Simulation summary

Mg3Pd4Cd2 [P-3m1], on the lattice of Mg3Pd4In2; PBEsol; near-Fermi-level density of states (DOS, window half-width ≈ 0.2 eV): 0.350 states/eV per atom; elastic modulus C11: 169.2 GPa; elastic modulus C12: 80.20 GPa; elastic modulus C13: 55.06 GPa; elastic modulus C33: 149.7 GPa; elastic modulus C44: 19.92 GPa